Within DFT-PBEsol, Ag3AuK4S8Zr2 (#5) (+0.8% [001] uniaxial strain) is found to have a computed smallest valence-to-conduction band gap at the same k-point of 1.555 eV.
Within DFT-PBEsol, La4OsRhFe2Si8 (Cm) (+1.5% biaxial strain in the (001) plane) is found to have a computed electronic band gap of 0.0 eV.
xenon (#69) was studied in SCAN+rVV10, where its atomic volume equals 65 Å³ per atom.
Within GLLB-SC, C6H16Al2Cl4N2 (#2) is found to have a computed electronic band gap of 9.1 eV.
niobium dioxide (#141) was studied in LAK, where its average DOS within approximately ±0.2 eV of the Fermi level equals 0.234 states/eV per atom.
CuF6Sr2 (#64) was studied in r2SCANh, where its maximum local spin moment equals 0.787 μ_B.
Within r2SCAN+rVV10, BaHLi2P (#63) is found to have a hole conductivity effective mass (directional harmonic mean) of 0.432 m_e.
NbRu2CoAl2 (Pmma) was studied in DFT-r2SCAN, where its heat of formation equals -0.6 eV atom⁻¹.